Calculated properties

- YSbTe [P4/nmm]: phonons alone in PBEsol, at 300 K 300 K mean free path of conduction electrons 12.9 nm
- Ti2AlN [P63/mmc]: phonons alone in PBEsol, at 300 K 300 K mean free path of conduction electrons 8.7 nm
- Pd2Hg [Immm]: phonons alone in PBEsol, at 300 K 300 K mean free path of conduction electrons 37.5 nm
- Pd3Hg2O2 [R-3m]: phonons alone in PBEsol, at 300 K 300 K mean free path of conduction electrons 10.1 nm
- CoRuAl2 [Fm-3m]: phonons alone in PBEsol, at 300 K 300 K mean free path of conduction electrons 21.0 nm
- SrMg2Pd2 [I4/mmm]: phonons alone in PBEsol, at 300 K 300 K mean free path of conduction electrons 24.7 nm
- LiPd2Al [I4/mmm]: phonons alone in PBEsol, at 300 K 300 K mean free path of conduction electrons 30.6 nm
- BaMg2PbSn [P4/nmm]: phonons alone in PBEsol, at 300 K 300 K mean free path of conduction electrons 14.0 nm
- BaAcSb [I4/mmm]: phonons alone in PBEsol, at 300 K 300 K mean free path of conduction electrons 3.4 nm
- Ni3Hg2S2 [R-3m]: phonons alone in PBEsol, at 300 K 300 K mean free path of conduction electrons 9.4 nm
- SrCu2Si2 [I4/mmm]: phonons alone in PBEsol, at 300 K 300 K mean free path of conduction electrons 13.0 nm
- Ca2Pd3Si [R-3m]: phonons alone in PBEsol, at 300 K 300 K mean free path of conduction electrons 17.8 nm
- LiIrSi4 [I4/mcm]: phonons alone in PBEsol, at 300 K 300 K mean free path of conduction electrons 26.6 nm
- BaSrPt [R3m]: phonons alone in PBEsol, at 300 K 300 K mean free path of conduction electrons 15.6 nm
- Na2Au [I4/mcm]: phonons alone in PBEsol, at 300 K 300 K mean free path of conduction electrons 33.3 nm
- TaMoN [P4/nmm]: phonons alone in PBEsol, at 300 K 300 K mean free path of conduction electrons 16.2 nm
- Zr6CuTe2 [P-62m]: phonons alone in PBEsol, at 300 K 300 K mean free path of conduction electrons 6.2 nm
- Ti2Si2SbTe [P4mm]: phonons alone in PBEsol, at 300 K 300 K mean free path of conduction electrons 11.1 nm
- AcRu2Ge2 [I4/mmm]: phonons alone in PBEsol, at 300 K 300 K mean free path of conduction electrons 11.3 nm
- Pt2ZnAl2Si [P-4m2]: phonons alone in PBEsol, at 300 K 300 K mean free path of conduction electrons 8.2 nm
- YZnSi [P-6m2]: phonons alone in PBEsol, at 300 K 300 K mean free path of conduction electrons 7.3 nm
- Sc3TlN [Pm-3m]: phonons alone in PBEsol, at 300 K 300 K mean free path of conduction electrons 10.5 nm
- Mg2Hg [P-62m]: phonons alone in PBEsol, at 300 K 300 K mean free path of conduction electrons 16.3 nm
- 211 MAX phase V2AlC: phonons alone in PBEsol, at 300 K 300 K mean free path of conduction electrons 8.1 nm